First-principles data

## NiSi₂P₃(100) surface (space group Imm2, no. 44), 5.2 Å thick
r²SCAN results
work function: 5.20 eV

## RbBa₂TaO₅ (space group Immm, no. 71)
TASK results
calculated smallest direct gap: 4.627 eV

## Ta₃Sn (space group Pm-3n, no. 223)
optB88-vdW results
density of states within about 0.4 eV of the Fermi level: 1.050 states/eV per atom

## InCuGa₂O₄ (space group C2/m, no. 12), neutral Ga on the Cu site (Ga(Cu)), pure-element reservoirs, 32-atom supercell
HSE06 results
remark: doubtful: it includes the strain energy of another functional's geometry
defect formation energy: -0.48 eV

## Zr₅C₄N (space group Immm, no. 71), neutral N on the C site (N(C)) (site 1 of 2), periodic cell with 30 atoms
PBEsol results
density of states within about 0.4 eV of the Fermi level: 0.187 states/eV per atom

## HCrO₂ (space group Cc, no. 9)
vdW-DF-C09 results
largest spin moment on one atom: 2.680 μB

## β-MgMoO₄, Ge-on-O substitution (Ge(O)) (site 2 of 5), 1 out of 32
r2SCAN+rVV10 results
remark: doubtful: differences from other cells or methods may come from unequal k-meshes, smearings or other settings
largest spin moment on one atom: 0.432 μB

## TaRu₅Si₄(101) surface (space group P4/mmm, no. 123), 11.4 Å thick
r2SCAN+rVV10+SOC results
remark: doubtful: it includes the strain energy of another functional's geometry
surface energy: 3.18 J/m²